Q: What does r2SCAN meta-GGA give for HfZn in Pm-3m?
A: The magnetic moment is 0.00 μB per atom.

Q: What does DFT (PBE) give for the (11-20) surface of AcSi2 in P6/mmm?
A: The work function φ is 3.30 eV.

Q: What does r2SCAN meta-GGA give for chalcopyrite As₂CdSi?
A: The density is 5.04 g/cm^3, the energy above the convex hull of competing phases is -48 meV atom⁻¹ and the cohesive energy (E_coh) is 3.07 eV atom⁻¹.
Experiment gives it a density of 5.12 g/cm³ (chalcopyrite, from lattice constants).

Task: estimate the r2SCAN meta-GGA result for double perovskite Ba₂MgO₆W.
Answer: G 82 GPa and Young's modulus 205 GPa